Calculated properties

Task: estimate the transition-state theory on optB88-vdW//r2SCAN+rVV10 (no better than guessing on published processes) result for the initial uptake of (tert-butyl)phosphine with no inhibitor on dimerized Si(100) (2×1) with one Si-Cl bond on every dimer atom vs. a-SiO₂ with [OH] = 4.1 nm⁻² (under 10 Pa of precursor) (remark: r2SCAN+rVV10 missed its lab check on sticking probabilities; first steps on ideal surfaces, not a film's selectivity; one patch of a glass that a learned potential made; the limits are for a further step that takes 1 s or no time; the slab has a lower form; this approach missed its lab check on selectivity; uptake on Cl-terminated Si is rough; uptake on SiO2 may be too low).
Answer: lower-limit uptake-rate ratio of chlorine-passivated silicon to SiO₂ at 400 °C (log10 scale) 5.9, lower-limit uptake-rate ratio of chlorine-passivated silicon to SiO₂ at 500 °C (log10 scale) 5.1, upper limit on the base-10 logarithm of the ratio of precursor uptake rates on chlorine-passivated silicon versus SiO₂ at 400 °C 7.2 and upper limit on the base-10 logarithm of the ratio of precursor uptake rates on chlorine-passivated silicon versus SiO₂ at 500 °C 6.2